DFT results

According to SevenNet-0 (machine-learned potential), the (11$\bar{2}$0) surface plane of RbCaCO$_{3}$F (space group No. 187) (12.8-Å-thick slab) has a surface energy of 0.4 J/m².
According to DFT (LDA), Mg$_{7}$InCu$_{2}$Ga$_{2}$ (space group No. 24) (two widely spaced dopants) has a density of states within about 0.4 eV of the Fermi level of 0.364 states/eV per atom.
According to DFT-PBEsol, the (110) surface plane of Zr$_{2}$FeIn (space group No. 123) (11.1-Å-thick slab) has a surface energy of 1.5 J/m².
At the DFT-PBEsol level, Zr3Ti5Au2Ag2 (space group Imm2) shows a formation energy of -0.2 eV per atom.
According to HISS, VPO$_{4}$F (space group No. 15) (remark: doubtful) has a calculated widest gap near the Fermi level of 3.987 eV.
According to TASK, a neutral hydrogen self-interstitial (H$_{\mathrm{i}}$) in KSrRhH$_{6}$ (space group No. 216) (calculated in a cell of 36 atoms) has a calculated widest gap near the Fermi level of 1.435 eV and a calculated gap between filled and empty levels of 0.844 eV.
According to DFT-r2SCAN, Pt2AgTe3 (space group P-3m1) has a formation energy of -0.3 eV per atom.
According to r²SCAN+SOC, the (100) surface of Ta5Mo2 (space group I4/mmm) (6.4 Å film) has a density of states within about 0.2 eV of the Fermi level of 0.867 states/eV per atom.
At the DFT-PBEsol level, the neutral indium vacancy (V$_{\mathrm{In}}$) (next to 1 Hf, 4 In and 7 Ti) in HfTi$_{5}$In$_{6}$ (space group No. 71) (pure-element reservoirs, 36-atom supercell) shows a formation energy of 2.3 eV.
According to DFT-r2SCAN, the (100) surface plane of LaNi$_{2}$Si$_{2}$ (space group No. 129) (4.0-Å-thick slab) has a work function of 3.6 eV.
According to rVV10, ZrF$_{4}$ (space group No. 68) has a calculated band gap of 5.5 eV.
According to DFT-HSE06, ScSeS (space group P-1) has a calculated band gap of 2.0 eV.